DFT results

| Compound | Space group | System | Theory | Remark | Surface energy per unit area [J/m2] |
|---|---|---|---|---|---|
| (041) CaNiGa2 surface | Cmcm | spin polarization neglected | r2SCAN | - | 1.04 |
| LaPtSi2 | Cmcm | (111) surface | r2SCAN | - | 1.31 |
| (01-12) alpha-Zr2N2S surface | - | - | r2SCAN | - | 1.17 |
| (332) Nb8Mn surface | I4/mmm | - | r2SCAN | - | 2.49 |
| (10-12) GeSiTe3 surface | P-31m | - | r²SCAN+rVV10 | - | 0.29 |
| Bi12ZrO20 | I23 | (110) surface | r2SCAN | may be polar | 0.72 |
| (110) MnOs surface | Pm-3m | - | r2SCAN | - | 2.83 |
| (100) anhydrite-type sodium perchlorate surface | - | - | r2SCAN | - | 0.13 |
| chalcopyrite ZnSnP2 | I-42d | (110) surface | r²SCAN+rVV10 | - | 0.96 |
| (110) Y6Ga2N surface | Fm-3m | - | PBEsol | - | 1.22 |
| (3-1-21) Ag6MgF12 surface | R-3 | - | r2SCAN | - | 0.44 |
| (001) ZnGaAlO4 surface | Imma | - | r2SCAN | - | 1.44 |